DFT (r2SCAN) gives Sr2TiSnO6 (space group P4/mmm) (remark: doubtful: it includes the strain energy of another functional's geometry) a ΔE_f of -2.99 eV per atom.
PW91 gives BiGeSbSe4 (space group I-4m2) (remark: doubtful: it includes the strain energy of another functional's geometry) a ΔE_f of -0.20 eV per atom.
DFT (PBEsol) predicts that FLuTe (space group R-3m) has a ΔE_f of -2.43 eV per atom.
DFT (PBEsol) predicts that AlCl6Cs2Cu (space group Fm-3m) has a ΔE_f of -1.55 eV per atom.
DFT (PBE) predicts that rock-salt lead selenide (space group Fm-3m) has a ΔE_f of -0.57 eV per atom. Experiment gives PbSe (Fm-3m) a formation enthalpy of -102.93 kJ/mol.
DFT (PBEsol) gives rock-salt hafnium carbide (space group Fm-3m) a ΔE_f of -1.03 eV per atom. As measured, it has a formation enthalpy of -209.6 kJ/mol, or -1.086 eV/atom.
PET-OMat-S (machine-learned potential) predicts that NiCuSnBi (space group Pmm2) has a ΔE_f of -0.02 eV per atom.
AM05 predicts that AlN8Sc6Y (space group Pm) (remark: doubtful: it includes the strain energy of another functional's geometry) has a ΔE_f of -1.99 eV per atom.
LAK predicts that AlGaInSb3 (space group P6_3mc) (remark: doubtful: it includes the strain energy of another functional's geometry) has a ΔE_f of -0.24 eV per atom.
MACE-MPA-0 (machine-learned potential) predicts that SnSi5 (space group Imm2) has a ΔE_f of 0.07 eV per atom.
SevenNet-l3i5 (machine-learned potential) gives CdO2Sn (space group P4mm) (remark: doubtful: it includes the strain energy of another functional's geometry) a ΔE_f of -0.99 eV per atom.
PET-OMat-S (machine-learned potential) gives MoNbP3Ta (space group P3m1) a ΔE_f of -0.85 eV per atom.
rVV10 predicts that MoWTe4 (space group P-6m2) (remark: doubtful) has a ΔE_f of -0.08 eV per atom.
PBE+D3 gives Ca5OTe4 (space group I4/mmm) a ΔE_f of -1.80 eV per atom.
DFT (PBE) predicts that LaNi2SiZn (space group I4mm) has a ΔE_f of -0.54 eV per atom.
revTPSS predicts that TaW3S7Se (space group P3m1) (remark: doubtful: it includes the strain energy of another functional's geometry) has a ΔE_f of -0.83 eV per atom.
PET-MAD-S 1.6 (machine-learned potential) predicts that a sheet of Mo2S3Se has a ΔE_f of -0.93 eV per atom.
DFT (PBE) gives CaHMgN (space group C2) a ΔE_f of -0.67 eV per atom.
DFT (PBEsol) predicts that GaAlAs2 (space group P3m1) (P3m1 order with 33% unlike pairs) has a ΔE_f of -0.36 eV per atom.
LAK predicts that AgAl6AuHf4 (space group C2/m) (remark: doubtful: it includes the strain energy of another functional's geometry) has a ΔE_f of -0.44 eV per atom.
DFT (PBE) gives AgAl3Li2O6 (space group C2/m) a ΔE_f of -2.35 eV per atom.
DFT (PBE) gives CsHf2LuO6 (space group Pmm2) (remark: doubtful: it includes the strain energy of another functional's geometry) a ΔE_f of -3.17 eV per atom.
DFT (PBE) predicts that TaHfSi2 (space group R-3m) has a ΔE_f of -0.32 eV per atom.
PET-OMat-S (machine-learned potential) gives C8Si7Ta (space group P3m1) a ΔE_f of -0.17 eV per atom.
PET-OMat-S (machine-learned potential) predicts that cesium arsenide (Cs3As) (space group Fm-3m) has a ΔE_f of -0.21 eV per atom.
DFT (PBEsol) gives AlC2Mo3 (space group P6_3/mmc) a ΔE_f of -0.11 eV per atom.
DFT (PBE) gives Co3Fe5Pt2 (space group P4/mmm) a ΔE_f of -0.11 eV per atom.
DFT (r2SCAN) gives zirconium silicate (ZrSiO4) (space group F-43m) a ΔE_f of -3.20 eV per atom. Measurements on ZrSiO4 (phase not stated) find a formation enthalpy of -2024 kJ/mol (single crystal, 298.15 K, derived from oxide decomposition equilibrium).
DFT-LDA gives ordered TiS0.75Se0.75Te0.5 (space group Pm) (remark: doubtful: it includes the strain energy of another functional's geometry) a ΔE_f of -1.09 eV per atom.
DFT (PBEsol) gives As2BiO10Ta (space group Pm) (remark: doubtful: it includes the strain energy of another functional's geometry) a ΔE_f of -1.27 eV per atom.
PET-OMAD-S (machine-learned potential) predicts that MoPtS4 (space group P-6m2) (remark: doubtful: it includes the strain energy of another functional's geometry) has a ΔE_f of -0.38 eV per atom.
PBE+D3(BJ)-ATM gives vanadium monosulfide (VS) (space group Cmcm) a ΔE_f of -1.08 eV per atom. When VS (phase not stated) is measured, the formation enthalpy is -188 kJ/mol (298 K).